compound & system & theory & remark & formation energy relative to SiH4(g) and H2(g) [eV] & weakening of adsorption relative to the clean surface (positive if weaker) [eV] \\
\hline
SiH3 on Si-terminated tetragonal MoSi2(112) with 4.8 preadsorbed Cl atoms per nm² & lateral cell area: 1.24 nm² & RPBE//rev-vdW-DF2 & the same calculation in rev-vdW-DF2 missed its lab check on clean surfaces; the surface itself rearranges; the layer rearranges into a higher form than its reference, and a lower one may exist & 0.44 & 0.95 \\